crystal & space group & functional & energy of mixing from Pb2MgGeS4 and Pb2MgGeSe4 in the Pmm2 structure [meV/atom] \\
\hline
Pb$_{2}$MgGeSe$_{3}$S & Pmm2 & PET-OMat-S (machine-learned potential) & 7.462 \\